Simulation summary

Crystal  Space group  Case  Functional  Remark  Result
alpha-quartz SiO2  P3221  C on O's site next to interstitial F, charge -1, C1 symmetry, local vibrational mode: the only one, shared by the defect's F and C, in a phonon gap  RPBE at r²SCAN's lattice  its lab check passed, but had no case like this  harmonic vibrational frequency 954 cm-1
clean (100) face of silicon with p(2×2)-ordered buckled dimers  -  band of the twist of CH2 bonded to C and N (mixed with the wag of CH2 bonded to C and N; 4 modes per cell) at the reacting site after the step Hf(NEtMe)4 → Hf(NEtMe)3* + NEtMe*, 1.2 nm² supercell  GGA-PBEsol  the product may have lower forms  intensity-weighted band center in the harmonic approximation 1273 cm-1